{"compound": "CrSiTeO8", "space_group": "C2221", "method": "r²SCAN+rVV10", "formation energy [eV/atom]": -1.77}
{"compound": "Li14Ir5B10C10", "space_group": "R-3m", "method": "r²SCAN+D4", "formation energy [eV/atom]": -0.34}
{"compound": "CaF2", "space_group": "Fm-3m", "method": "r2SCAN", "formation energy [eV/atom]": -4.26, "experiment": "formation enthalpy = -290.3 kcal/mol"}
{"compound": "Tl2HfCl6 (thallium hafnium chloride)", "space_group": "Fm-3m", "method": "r²SCAN+rVV10", "formation energy [eV/atom]": -1.84}
{"compound": "Sr3Pd", "space_group": "Pnma", "method": "r²SCAN+rVV10", "formation energy [eV/atom]": -0.33}
{"compound": "LiGaSe2 (LGSe)", "space_group": "P2/m", "method": "r²SCAN+rVV10", "formation energy [eV/atom]": -0.94}
{"compound": "LuV31C31H", "space_group": "C2/m", "method": "r2SCAN", "formation energy [eV/atom]": -0.53}
{"compound": "Ta3Sn2C2", "space_group": "P63/mmc", "method": "r2SCAN", "formation energy [eV/atom]": -0.36}
{"compound": "Y2Te2S", "space_group": "R-3m", "method": "HSE06+D3", "formation energy [eV/atom]": -1.79}
{"compound": "Ti3W(PO4)6", "space_group": "R3", "method": "r²SCAN+U+rVV10", "formation energy [eV/atom]": -2.66}
{"compound": "Sr2La2O5", "space_group": "Cmce", "method": "HSE06", "formation energy [eV/atom]": -3.10}
{"compound": "Y3MgN", "space_group": "Pm-3m", "method": "r²SCAN+rVV10", "formation energy [eV/atom]": -0.85}
{"compound": "Ta2CAs2", "space_group": "P-3m1", "method": "r2SCAN", "formation energy [eV/atom]": -0.41}
{"compound": "PaGe", "space_group": "Fm-3m", "method": "r2SCAN", "formation energy [eV/atom]": -0.52}
{"compound": "NaCuO2 (sodium cuprate(III))", "space_group": "C2/m", "method": "PBEsol", "formation energy [eV/atom]": -1.01}
{"compound": "Y4Sc3Pd4", "space_group": "Cmc21", "system": "nonmagnetic calculation", "method": "r2SCAN", "formation energy [eV/atom]": -0.59}
{"compound": "WNi12Sn2Te2", "space_group": "I4mm", "method": "PBEsol", "formation energy [eV/atom]": -0.18}
{"compound": "Mg14Rh6IrCu21", "space_group": "P1", "method": "r2SCAN", "formation energy [eV/atom]": -0.21}
{"compound": "Ta3Se4", "space_group": "P63/m", "method": "r2SCAN", "formation energy [eV/atom]": -0.84}
{"compound": "CoScS", "space_group": "F-43m", "method": "r2SCAN", "formation energy [eV/atom]": -0.85}
{"compound": "KNaO", "space_group": "P4/nmm", "method": "r2SCAN", "formation energy [eV/atom]": -1.26}
{"compound": "ThCo3", "space_group": "P21/m", "method": "r2SCAN", "formation energy [eV/atom]": 0.06}
{"compound": "RhPt2Sn4", "space_group": "R-3m", "method": "r2SCAN", "formation energy [eV/atom]": -0.49}
{"compound": "Ta4C3N", "space_group": "P63/mmc", "method": "r2SCAN", "formation energy [eV/atom]": -0.83}